Simulation summary

Sc2Mn3Al in R-3m / PET-OMat-S (machine-learned potential) / formation energy from the elements -0.26 eV/atom
Sc5Sb4Se in I4/m / GGA-PBEsol / formation energy from the elements -1.12 eV/atom
YHfSb (yttrium hafnium antimonide) in P4/nmm / HSE (remark: doubtful: it includes the strain energy of another functional's geometry) / formation energy from the elements -0.88 eV/atom
intermetallic La6Co2Pd in P-31m / PET-OMat-S (machine-learned potential) / formation energy from the elements -0.22 eV/atom
Mg2CdZnSe4 (magnesium cadmium zinc selenide) in P3m1 / HSE / formation energy from the elements -1.10 eV/atom
GeCr2VSe4S2 in P1 / BEEF-vdW (remark: doubtful: it includes the strain energy of another functional's geometry) / formation energy from the elements -0.47 eV/atom
Cs2RuO2Cl4 in I4/mmm / r2SCAN+rVV10 / formation energy from the elements -1.51 eV/atom
GeSb2Te4 in Pbam / r2SCAN+rVV10 / formation energy from the elements -0.03 eV/atom; vs expt.: GeSb2Te4 (layered tetradymite-like, R-3m): formation enthalpy = -79.14 kJ/mol (298 K, silver-saturated, extrapolated from 455-505 K, EMF of galvanic cells)
Y2Pd3Pt3Si (yttrium palladium platinum silicide) in P1 / AM05 (remark: doubtful: it includes the strain energy of another functional's geometry) / formation energy from the elements -0.99 eV/atom
Sc5In3C4S4 in Cm / r²SCAN / formation energy from the elements -0.88 eV/atom
Zr4Ti2NbBi in Amm2 / r2SCAN+SOC / formation energy from the elements -0.04 eV/atom
TaNb12Sb3 in Pmmm / r²SCAN / formation energy from the elements -0.28 eV/atom
ZrMoTiSe3Te3 in Cm / r2SCAN+rVV10 / formation energy from the elements -0.83 eV/atom
BaNiGe2 (barium nickel germanide) in R-3m / BEEF-vdW (remark: doubtful: it includes the strain energy of another functional's geometry) / formation energy from the elements -0.46 eV/atom
KLi2Sb (potassium lithium antimonide) in Pmmn / GGA-PBEsol / formation energy from the elements -0.57 eV/atom
intermetallic Ba3Mg2In7 in R-3m / GGA-PBEsol / formation energy from the elements -0.41 eV/atom